Within r²SCAN, Ni5B2 [C2/c] is found to have a lightness in the CIE L*a*b* color space of 79, a CIELAB a* of 2, a CIELAB yellow-blue coordinate b* of 10 and a chroma (C*_ab) of 10. ZnEuGeS4 [Fddd] was studied in r²SCAN, where its number of 5d electrons per europium atom in filled states equals 1.3, its number of 4f electrons per europium atom in filled states equals 6.8, its normalized first moment of the occupied Eu 4f projected density of states about E_F equals -0.21 eV, its number of 3d electrons per zinc atom in filled states equals 10, its normalized first moment of the occupied Zn 3d projected density of states about E_F equals -7.42 eV and its number of 4s electrons per germanium atom in filled states equals 1.2. CuNa5O2Se [P4/mmm] was studied in r²SCAN, where its shear modulus equals 19.2 GPa, its modulus of elasticity equals 49.5 GPa, its Poisson's ratio (μ) equals 0.29, its ρ equals 2.80 g/cm^3, its K equals 39.1 GPa and its universal elastic anisotropy (A_U) equals 0.90. Within HSE06, C9H11Cl3N2O3 [P-1] is found to have a calculated E_g of 4.8 eV. Within r2SCAN+U, CoLiP3O9 [P212121] is found to have a number of 3d electrons per cobalt atom in filled states of 7.2, an occupied Co 3d band centre relative to the VBM of -2.22 eV, a number of 3p electrons per phosphorus atom in filled states of 1.1, an occupied P 3p band centre relative to the VBM of -6.59 eV, a number of 2p electrons per oxygen atom in filled states of 5.0 and an occupied O 2p band centre relative to the VBM of -3.98 eV. Within r²SCAN, Os3Eu2B5 [C2] is found to have an ω_p of 1.48 eV, a v_F,rms of 1.43 ×10⁵ m/s, a bulk resistivity × electron mean free path of 35.6 ×10⁻¹⁶ Ω m², an ω_p,min of 1.10 eV, a Drude plasma energy (maximum over directions) of 1.69 eV and a resistivity scaling figure of merit ρλ for the best axis of 29.0 ×10⁻¹⁶ Ω m². Within r²SCAN, ZnNi2Ti3 [P4/mmm] is found to have a stiffness matrix element C11 of 192 GPa, a stiffness matrix element C12 of 131 GPa, a stiffness matrix element C13 of 121 GPa, a stiffness matrix element C33 of 167 GPa, a stiffness matrix element C44 of 74.3 GPa and a stiffness matrix element C66 of 69.5 GPa. Al4CuY5 [P4/mmm] was studied in r²SCAN, where its average imaginary part of the interband relative permittivity (800–2500 nm) equals 26. Within r²SCAN, Sc6Si5 [Ibam] is found to have a reflectance at 450 nm of 51 %, a reflectance at 550 nm of 49 %, a reflectance at 633 nm of 53 % and a reflectance at 650 nm of 54 %. Within r2SCAN+rVV10 shifted to the HSE06 gap, Sn3KAs3 [Pnma] is found to have a refractive index n_a at 589 nm of 4.08, a real part of the refractive index for E ∥ b at 589 nm of 5.18 and an index of refraction along c at a wavelength of 589 nm of 4.42. Cu2Sr3Si2 [C2/m] was studied in r²SCAN, where its stiffness matrix element C44 equals 22.0 GPa, its stiffness matrix element C55 equals 27.0 GPa, its stiffness matrix element C66 equals 19.9 GPa, its stiffness matrix element C15 equals 3.9 GPa, its stiffness matrix element C25 equals 3.8 GPa and its stiffness matrix element C35 equals 7.4 GPa. Cr4BaSb2O12 [I4/m] was studied in r2SCAN+U, where its minimum Sb–O interatomic distance equals 1.94 Å, its minimum Cr–O interatomic distance equals 1.95 Å and its minimum Ba–O interatomic distance equals 2.76 Å. Co2BaS3 [Cmcm] was studied in r²SCAN, where its maximum spin moment within an atomic sphere equals 2.01 μ_B and its energy of the most stable non-altermagnetic spin configuration with respect to the most stable altermagnetic one equals -25 meV per magnetic atom. LaCa2SbO6 [Pc] was studied in r²SCAN, where its principal EFG component V_zz at the La site equals -14.0 ×10²¹ V/m², its quadrupole asymmetry parameter for lanthanum equals 0.31, its size of the La NMR quadrupolar coupling C_Q equals 69.9 MHz, its highest nuclear quadrupole resonance frequency of lanthanum equals 14.8 MHz, its principal EFG component V_zz at the Sb site equals -2.43 ×10²¹ V/m² and its quadrupole asymmetry parameter for antimony equals 0.63. Within r2SCAN+U, NiKAsF6 [P3] is found to have a hole effective density of states (Nv) at 300 K of 1.2e+21 per cm³, a valence-band separation E_v1 − E_v2 within the VBM spin channel of 0.78 eV and an energy separation between the spin-up and spin-down valence-band maxima of 0.11 eV. Y4RhPt3 [Pmm2] was studied in r²SCAN, where its formation energy from the elements equals -1.2 eV atom⁻¹. CeTe4Br6 [C2/m] was studied in r2SCAN+rVV10, where its principal EFG component V_zz at the Ce site equals -3.80 ×10²¹ V/m² and its quadrupole asymmetry parameter for cerium equals 0.58. Within r²SCAN, LiMnNiGe [F-43m] is found to have an ω_p of 5.33 eV, a v_F,rms of 8.88 ×10⁵ m/s, a bulk resistivity × electron mean free path of 15.4 ×10⁻¹⁶ Ω m² and a transport spin polarisation of 100 %. Within r2SCAN+rVV10, AuLaBaTeS2 [Cmcm] is found to have an average Bader volume per Ba atom of 28.2 Å^3, an average Bader volume per La atom of 21.4 Å^3, an average Bader volume per Au atom of 24.0 Å^3, an average Bader volume per Te atom of 39.2 Å^3 and an average Bader volume per S atom of 33.0 Å^3. Within r2SCAN+rVV10, AuBiK2Cl6 [P1] is found to have a splitting of the top two valence bands of 0.30 eV. Within r²SCAN, Mo2CoPt [Pmmm] is found to have an interband part of Im ε(ω) at a photon energy of 0.5 eV of 111, an interband part of Im ε(ω) at a photon energy of 0.75 eV of 70, an interband part of Im ε(ω) at a photon energy of 1 eV of 57, an interband part of Im ε(ω) at a photon energy of 1.25 eV of 58, an interband part of Im ε(ω) at a photon energy of 1.5 eV of 50 and an interband part of Im ε(ω) at a photon energy of 2 eV of 37. Within r²SCAN, SrPdIn [C2/m] is found to have a minimum Pd–In interatomic distance of 2.70 Å and a minimum Sr–Pd interatomic distance of 2.96 Å. Within r²SCAN, Be2BiRbF8 [R32] is found to have a formation energy from the elements of -3.1 eV atom⁻¹. Within r²SCAN, Pt5Ru2La12 [C2/m] is found to have a V/N of 31 Å³ per atom.